formula, case, method, remark, ¹⁷O hyperfine coupling (Axx + Ayy + Azz)/3 [MHz], anisotropic ¹⁷O hyperfine coupling constant b (A∥ = a + 2b) [MHz], quadrupolar coupling constant χ of oxygen-17 [MHz], ηQ, atomic spin population (Voronoi partitioning) [electrons], net s-electron spin within the atom's projector augmented-wave sphere [electrons]
monoclinic gallium(III) oxide, "gallium-site strontium (Sr(Ga)), charge +1, spin 1, on the Ga site with 6 O at a mean 2.00 Å, about Cs symmetry, nucleus: O with 2 Ga at 1.89 to 2.07 Å and 1 Sr at 2.39 Å, with the most spin, mean of 2 alike", HSE06 hybrid DFT, "a lower, rearranged state exists", -44.6, -48.1, -9.84, 0.81, 0.626, 0.015